DFT results

crystal	space group	system	theory	result
monoclinic Ga2S3	Cc	-	DFT (r2SCAN)	elastic constant (C44) 27.2 GPa; elastic constant (C55) 26.3 GPa; elastic constant (C66) 23.4 GPa; elastic constant (C15) -4.6 GPa; elastic constant (C25) -0.4 GPa; elastic constant (C35) -6.5 GPa
monoclinic BaP3	C2/m	-	r²SCAN+rVV10	rms displacement along one axis at 0 K (Ba) 0.041 Å; rms displacement along one axis at 0 K (P) 0.053 Å
hexagonal Li2CuAs	P6_3/mmc	valence-band holes	HSE06 + SOC	Seebeck coefficient at 900 K (doping 1e+18 per cm³) 45 μV/K; Seebeck coefficient at 900 K (doping 1e+19 per cm³) 46 μV/K; Seebeck coefficient at 900 K (doping 1e+20 per cm³) 55 μV/K; Seebeck coefficient at 900 K (doping 1e+21 per cm³) 61 μV/K
orthorhombic FeAl6	Cmcm	-	DFT (r2SCAN)	phonon energy below which half of the resistivity at 77 K lies 16 meV